Simulation summary

When an inhibitor layer of (dimethylamino)trimethylsilane (bound by SiMe3(NMe2) → SiC5H14N* + ½ H2) on TiN (100), bare (1.78 nm² cell) is calculated with optB88-vdW//r2SCAN+rVV10 (remark: r2SCAN+rVV10 missed its lab check on layers' densities and losses; its electronic state is in doubt; this layer may not form), the saturation coverage, until sites run out or further molecules gain over 0.5 eV less than the first is 2.2 molecules per nm².

When the reaction MoBr4* → MoBr3* + Br* on Mo(110) precovered with 5.3 Br per nm² (1.12 nm² cell) is calculated with harmonic transition-state theory on optB88-vdW//rev-vdW-DF2 (remark: the same calculation in rev-vdW-DF2 missed its lab check on clean surfaces' barriers; the layer rearranges into a higher form than its reference, and a lower one may exist; the barrier may be too high, as the path starts above the reactants' lowest state; no saddle, and the path may rise further), the log10 kb (s⁻¹ per site, unit coverages) at 300 °C is 2.1.